Simulation summary

According to r2SCAN+rVV10 on rev-vdW-DF2 geometries, an ordered monolayer of the carboxylic acid C12H25NO2 (R-COOH → RCOO* + H*, R = 11-aminoundecyl, H* on a surface anion) on clean GaN(10-10) surface (remark: not checked against measurements; a small difference, which magnifies errors) has a ΔE_rxn per additional molecule for a coverage change from 2.43 to 3.04 nm⁻² (exothermic if negative) of -4.7 eV and a ΔE_rxn per additional molecule for a coverage change from 3.04 to 4.06 nm⁻² (exothermic if negative) of -3.2 eV.
At the BEEF-vdW on rev-vdW-DF2 geometries level, an ordered monolayer of the thiol C7H8S (R-SH → RS* + ½ H2, R = benzyl) on clean TiN(100) surface (remark: not checked against measurements; a small difference, which magnifies errors) shows a ΔE_rxn per additional molecule for a coverage change from 3.20 to 3.74 nm⁻² (exothermic if negative) of -0.7 eV and a ΔE_rxn per additional molecule for a coverage change from 3.74 to 4.48 nm⁻² (exothermic if negative) of -0.8 eV.
At the rev-vdW-DF2 level, an ordered monolayer of the thiol C10H5F17S (R-SH → RS* + ½ H2, R = 1H,1H,2H,2H-perfluorodecyl) on clean Ni(111) (remark: not checked against measurements; a small difference, which magnifies errors) shows a ΔE_rxn per additional molecule for a coverage change from 2.40 to 2.75 nm⁻² (exothermic if negative) of -2.1 eV and a ΔE_rxn per additional molecule for a coverage change from 2.75 to 3.21 nm⁻² (exothermic if negative) of -2.8 eV.
According to r2SCAN+rVV10 on rev-vdW-DF2 geometries, an ordered monolayer of the phosphonic acid C11H23O3P (R-PO(OH)2 → RPO3H* + ½ H2, R = undec-10-enyl) on clean Au(111) (remark: not checked against measurements; without the herringbone reconstruction; a small difference, which magnifies errors) has a ΔE_rxn per additional molecule for a coverage change from 3.43 to 3.92 nm⁻² (exothermic if negative) of -1.2 eV and a ΔE_rxn per additional molecule for a coverage change from 3.92 to 4.58 nm⁻² (exothermic if negative) of -2.0 eV.